- orthorhombic CaAg(111)/tetragonal CrO₂(110): r2SCAN+rVV10 ideal work of separation (W_sep) 3.52 J/m2, shortest interatomic distance across the interface 2.14 Å, contact potential difference Φ(CaAg) − Φ(CrO₂) -2.90 eV
- hexagonal GaN(11-20)/tetragonal AlGaAs₂(112) [zincblende (110)]: r2SCAN+rVV10 ideal work of separation (W_sep) 1.31 J/m2, shortest interatomic distance across the interface 1.90 Å, interfacial dipole shift -0.10 eV
- Pm-3m YPd3(110) on Cmc21 ZrGeTe4(010): r2SCAN+rVV10 (remark: this method failed a lab check: work of separation) ideal work of separation (W_sep) 1.47 J/m2
- N-terminated Ti₃AlN(001) (antiperovskite type) covered by Ag(111): r2SCAN+rVV10 separation work 1.88 J/m2, work of adhesion Wad (at most 2γ_metal) 1.88 J/m2, wetting angle θ 59 °, metal–substrate distance 2.42 Å
- P4/mmm TiAl(110) on P-3m1 La2O2Se(01-11): r2SCAN+rVV10 (remark: this method failed a lab check: work of separation) ideal work of separation (W_sep) 1.42 J/m2
- Tl(0001) on SnO(001) (litharge structure): r2SCAN+rVV10 (remark: this method failed a lab check: a work of adhesion's change between two substrates) separation work 0.43 J/m2, work of adhesion Wad (at most 2γ_metal) 0.43 J/m2, wetting angle θ 95 °
- Pm-3m LaZn(110) on Cm ScAl3N4(010) [wurtzite (11-20)]: r2SCAN+rVV10 (remark: this method failed a lab check: work of separation) ideal work of separation (W_sep) 1.58 J/m2
- γ-Sr₂GeSe₄(100)/cubic ScPtSb(110): r2SCAN+rVV10 ideal work of separation (W_sep) 1.04 J/m2, shortest interatomic distance across the interface 2.64 Å, interfacial dipole shift -0.77 eV
- cubic GaSb(110)/chalcopyrite CuAlTe₂(110): r2SCAN+rVV10 ideal work of adhesion 1.13 J/m2, shortest interatomic distance across the interface 2.51 Å, potential step due to the interface dipole -0.05 eV
- hexagonal Re(0001)/tetragonal ZnF₂(101): r2SCAN+rVV10 (remark: this method failed a lab check: work of separation) ideal work of separation (W_sep) 1.20 J/m2
- orthorhombic Ni₂Si(001)/monoclinic Cu₂SiS₃(010): r2SCAN+rVV10 (remark: this method failed a lab check: work of separation) ideal work of separation (W_sep) 1.99 J/m2
- body-centered cubic Mo(110)/orthorhombic Fe₃Al₂Si₄(001): r2SCAN+rVV10 ideal work of separation (W_sep) 4.52 J/m2, shortest interatomic distance across the interface 2.40 Å, contact potential difference Φ(Mo) − Φ(Fe₃Al₂Si₄) 0.18 eV